DFT results

crystal & symmetry & case & method & remark & result \\
\hline
Si$_{0.75}$Ge$_{0.25}$ (001) 2x1, clean, fully strained to Si, in-plane strain −1.0% & - & reaction C (adatom) + Si (top layer) → C (top layer) + Si (adatom) (an adatom's exchange into the top layer), 2.36 nm² surface cell & r2SCAN+rVV10 & not checked against measurements; one random arrangement of the alloy & reaction energy -0.12 eV \\
3C-gallium phosphide & - & Al in an interstitial position & DD-RSH-CAM & - & distance from the Al atom to its nearest neighbour, P (charge +3) 2.35 Å; distance from the Al atom to its nearest neighbour, P (charge -1) 2.30 Å \\
α-cristobalite SiO$_{2}$(101) with 4.9 single Si-OH groups per nm² & - & reaction O-HfCl3* + tBuOH → O-HfCl2(OtBu)* + HCl (co-reactant's ligand exchange; following O-H* + HfCl4 → O-HfCl3* + HCl; the grafted Hf is bonded to one O and one OH of the surface), 1.63 nm² surface cell & r2SCAN+rVV10 & this method missed its lab check on barriers & activation barrier (from the adsorbed state) 0.80 eV; transition-state energy (relative to the separated reactants) -0.36 eV; reverse barrier (from the adsorbed products) 0.05 eV; overall barrier (largest rise from any state to a later one, desorption included) 1.22 eV \\
an isolated pair of neutral He and Ru atoms & - & lowest electronic state found, classical scattering by the repulsive part of the potential, by centre-of-mass energy & scalar-relativistic CCSD(T) & not checked against measurements; less sure, as one determinant describes the pair poorly & momentum-transfer cross section (at 3000 eV) 0.117 Å² \\
atomic F adsorbed on a free sheet of graphene & - & areal density of adsorbates: 0.77 nm⁻² & RPA@PBEsol//r2SCAN+rVV10 & not checked against measurements & adsorption energy (negative if bound) -1.00 eV \\
polar orthorhombic (Pca21) Hf0.5Zr0.5O2 with Gd on 6.25% of the cation sites and compensating vacancies on 1.56% of the O sites & - & (001) film at +1% biaxial strain, one quasi-random Hf15Zr15Gd2O63 cell & HSE06 on r2SCAN+rVV10 geometries & not checked against measurements; 4f levels left out & theoretical band gap (counting any defect levels) 4.9 eV \\
InGaZnO$_{4}$ quenched into the amorphous state at 3 K ps⁻¹ & - & Zn atom (bonded to 5 O; 2.51 Å from the defect) at an O vacancy holding two H (charge +2; as one H on metal and a hydroxyl; the missing O was bonded to 1 In, 1 Ga and 1 Zn; nearest metals In at 2.0 Å, Ga at 2.0 Å, Zn at 2.5 Å, Zn at 2.9 Å and Ga at 2.9 Å) & HSE06 on r2SCAN geometries & such values missed their lab check; a learned potential made the glass & quadrupole coupling C_Q of ⁶⁷Zn 11.8 MHz \\
Al substituting for Si at the Σ5 (310)[001] symmetric tilt grain boundary in fluorite NiSi2 & - & one solute atom per 0.92 nm² & RPBE & not checked against measurements; the fracture surfaces are metastable; the cut leaves faces that lie above the crystal's plain ones & Rice-Wang change in the work of separation per solute atom (negative if embrittling) (solute at its most stable site on either fracture surface) 0.19 eV \\
the reaction Al(C2H5)(acac)* → Al(C2H5)* + acac* on Al/Ir-terminated IrAl(110) & - & acac: acetylacetonate & rev-vdW-DF2 & the saddle has no imaginary mode on a rigid slab; the surface itself rearranges; a much lower path may exist & Al-O distance in the transition state (breaking bond) 2.80 Å; net Bader charge on the adsorbate in the transition state -0.62 e; zero-point correction to the forward barrier -0.03 eV \\
gas-phase reaction RuOF → RuO + F & - & - & a collision-limit estimate on ωB97M(2)//PBE0-D3(BJ) with Lindemann falloff & not checked against measurements; a ground state's spin is unsure; spin-orbit coupling is treated only roughly; the products need a change of spin & log10 of an upper bound on the rate constant in s⁻¹ (300 °C, in 100 Pa of N2) -34.6 \\
bare Mo(110) & - & reaction MoO2(acac)2 → C10H13MoO6* + H* (by C-H scission; MoO2(acac)2 = bis(acetylacetonato)dioxomolybdenum) at a full inhibitor layer of aniline (bound by aniline → C6H6N* + ½ H2; 2.6 per nm²), less one molecule per cell,, 1.54 nm² cell, gas at 10 Pa & transition-state theory on optB88-vdW//r2SCAN+rVV10 & not checked against measurements; assumes that the H is carried off; with estimated vibrations & log10 of the net rate per site in s⁻¹, ignoring competing reactions (150 °C) -1.4; log10 of the net rate per site in s⁻¹, ignoring competing reactions (250 °C) 1.4; log10 of the net rate per site in s⁻¹, ignoring competing reactions (350 °C) 3.2 \\
ordered Hf$_{0.5}$Zr$_{0.5}$O$_{2}$ & Cmmm & substitutional As on the Hf site & HSE06 & the host's gap may be too narrow; this method missed its lab check & transition level above valence band (+1/-1) 2.76 eV; transition level below conduction band (+1/-1) 2.56 eV \\
an isolated pair of neutral F and Ta atoms & - & lowest electronic state found, spin-unrestricted & scalar-relativistic r2SCAN & spin-contaminated, so the true ground state's may differ & net number of unpaired spins (1.5 Å apart) 0.00 \\
amorphous indium gallium zinc oxide with an atomic ratio of In:Ga:Zn = 2:1:1 & - & O atom (bonded to 2 In and 2 Zn at 2.07 to 2.18 Å), quenched structure 5, no defects & r²SCAN & such values missed their lab check; a learned potential made the glass & quadrupole coupling C_Q of ¹⁷O -3.42 MHz; field-gradient asymmetry η 0.62 \\
surface reaction CF$_{2}$_ads → CF_ads + F_ads on single-crystal Rh(211) & - & - & rev-vdW-DF2 & not checked against measurements & reaction energy (each species adsorbed separately) -0.86 eV \\
surface step Ir(CH$_{2}$CHCHCH$_{2}$)* + O* → Ir(CH$_{2}$CHCCH$_{2}$)* + OH* on the (211) face of iridium & - & - & r2SCAN+rVV10//rev-vdW-DF2 & this method puts whole depositions too far uphill & reaction energy (each species adsorbed separately) 0.34 eV \\
monoclinic P21/c Hf$_{0.5}$Zr$_{0.5}$O$_{2}$ with 6.25% cation-site Ga doping and 1.56% of O sites vacant for charge compensation & - & lattice-matched to the polar phase's (001) plane under 0% biaxial strain, own minimum-energy orientation, cation disorder from a single Hf$_{15}$Zr$_{15}$Ga$_{2}$O$_{63}$ SQS & r2SCAN+rVV10 & - & effective coordination number of O 3.4; mean bond length of O 2.120 Å \\
amorphous indium gallium zinc oxide with an atomic ratio of In:Ga:Zn = 4:1:1 & - & O atom (bonded to 3 In and 1 Ga; 2.63 Å from the defect) at interstitial H (charge -1; as a hydroxyl; nearest metals Zn at 2.3 Å, In at 2.5 Å, In at 2.6 Å, In at 2.6 Å and In at 2.8 Å) & LAK on r2SCAN geometries & such values missed their lab check; a learned potential made the glass; it may ionize in a larger cell; metals trap two of the electrons, and in HSE06 such forms are almost never as stable as charge +1 & quadrupole coupling C_Q of ¹⁷O 2.58 MHz \\
dissociation of HfF$_{3}$(NH$_{3}$) into HfF$_{2}$(NH$_{3}$) and F in the gas phase & - & - & r2SCAN-D4//ωB97X-D3(BJ) & not checked against measurements; the spin-orbit correction may lower a closed shell slightly too much & bond dissociation energy at 0 K 6.89 eV \\
monoclinic HfO2 & P21/c & Pb on Hf's site, in its lowest form at each charge & HSEsol & the supercell may bias an open shell's anisotropy; not checked against measurements & slope of the formation energy with tensile biaxial strain in the (001) plane (charge +1, Fermi level at the valence band top) -78 meV/%; slope of the formation energy with tensile strain under uniaxial stress along [100] (charge +1, Fermi level at the valence band top) -4 meV/% \\
amorphous indium gallium zinc oxide (In:Ga:Zn = 5:1:6 in atomic ratio) with interstitial hydrogen & - & mean of O bonded to 2 In and 2 Zn & r²SCAN & a learned potential made the glass; not checked against measurements & energy relative to the average O site (charge +1) -0.02 eV \\
polar o-phase (Pca21) ZrO$_{2}$ (101) film with 8 layers of metal ions and vacuum on both sides & - & bulk polarization along c, 1×2 supercell, OH⁻ on the positive termination and H⁺ on the negative one, each at a coverage of 3 per 74 Å² cell & PBEsol on r2SCAN+rVV10 geometries & not checked against measurements; includes the effect of the field from its faces' net charge & excess energy per surface area (mean of both faces, relative to the crystal and free H2O at 0 K) 1.018 J/m²; energy relative to the bulk monoclinic (P21/c) phase and free H2O at 0 K 346.9 meV per cation; energy change from the bare film (per pair of charges put on the faces, taking up H2O, negative if favorable) -2.362 eV \\
2×1 reconstruction of the clean Ge(001) surface & - & reaction SiCl2(g) → SiCl2* (addition to dangling bonds; the Si atom bridges the two sites) at the two atoms of one dimer (bare Ge and bare Ge), 2.56 nm² surface cell & RPBE//r2SCAN+rVV10 & not checked against measurements; one of the step's bonds has already formed & adsorption energy before reaction (negative if bound) -0.56 eV \\
the reaction CH3CNCH3* → CH3NCCH2* + H* on Si-terminated MnP-type RhSi(011) (axes b < a < c) & - & - & optB88-vdW//rev-vdW-DF2 & not checked against measurements & reaction energy (each species adsorbed separately) 0.41 eV \\
Si2N2O & - & recoiling O atom, sinoite structure, axes c < b < a, bonded to 2 Si, 200-atom cell at 0 K, kicked about 3° off the line of one of its bonds, away from that neighbour, 29° from pointing at a bonded neighbour, 99° from the c axis, on a line that passes 0.5 Å from the N atom 2.7 Å ahead, one trajectory after a recoil of 20.6 eV & r2SCAN molecular dynamics & - & closest O-Si approach in the cell 1.20 Å; closest Si-Si approach in the cell 2.46 Å \\
indium gallium oxide (amorphous, 2 In per 1 Ga) & - & O atom (bonded to 2 In and 1 Ga at 1.83 to 2.22 Å), quenched structure 1, no defects & HSE06 on r2SCAN geometries & such values missed their lab check; a learned potential made the glass & quadrupole coupling C_Q of ¹⁷O 4.95 MHz \\
amorphous Al2O3 on amorphous InGaZn4O7 & - & Al atom (bonded to 6 O at 1.83 to 2.03 Å; 2.1 Å into the amorphous Al2O3 from the interface) in a stack & r2SCAN ΔSCF on HSE06 geometries & atoms' shifts narrowly missed their lab check; one small model of the interface; the frozen core made Al's shifts 12% off in test molecules & core-level Al 2p binding-energy shift (relative to the mean line inside the amorphous Al2O3) 0.57 eV \\
dissociative attachment process e + V(O)H$_{2}$ → O + VH$_{2}$⁻ in the gas phase & - & - & B2GP-PLYP-D3(BJ)//ωB97X-D3(BJ) & not checked against measurements & thermochemical threshold energy at 0 K 5.96 eV \\
amorphous Hf2Si2O5N2 & - & reaction Si-O + H2O → Si-OH + H-O of one molecule with one Si-O bond, at one 1.64 Å bond picked for a low transition state, with the attacked Si bonded to 3 O and 1 N, and the leaving O to 1 Si and 2 Hf at angles of 90° and 138° to the bond & r2SCAN+rVV10 & a learned potential made the glass; other bonds change too; the attacked bond doesn't fully break & zero-point correction to the transition-state energy (relative to the free gas and the empty glass) 0.03 eV; zero-point correction to the reaction energy (from the free gas and the empty glass) 0.11 eV \\
parallel-stacked bilayer WSe$_{2}$ in AbA AbA registry & - & with -1% biaxial strain applied, stacking notation starts at the bottom, capitals mark anions & optB86b-vdW & not checked against measurements; sensitive to the choice of valence shells & energy relative to AbA BcB stacking 68.36 meV per unit cell; interlayer spacing between the facing atomic planes 3.799 Å \\
surface reaction SiHBr_ads → SiH_ads + Br_ads on single-crystal W(110) & - & - & harmonic transition-state theory on rev-vdW-DF2 & this method missed its lab check on barriers & log10 of the forward rate constant in s⁻¹ (200 °C) 9.7; log10 of the forward rate constant in s⁻¹ (300 °C) 10.2; log10 of the forward rate constant in s⁻¹ (400 °C) 10.5; log10 of the backward rate constant in s⁻¹ (300 °C, per site at unit coverages) 1.7 \\
copper cluster (n = 6) on a bare GaN(10$\bar{1}$0) substrate & - & lowest-energy isomer identified, without surface reaction & GGA-PBEsol & the same calculation in r2SCAN+rVV10 missed its lab check & binding energy per atom against isolated adatoms (positive if bound) 0.85 eV; energy to detach one atom as an isolated adatom 1.21 eV; energy per atom relative to the bulk metal 0.84 eV; binding energy per atom against free atoms (positive if bound) 3.24 eV; energy to split into adsorbed clusters of 4 and 2 atoms 1.48 eV; energy to split into adsorbed clusters of 3 and 3 atoms 1.22 eV \\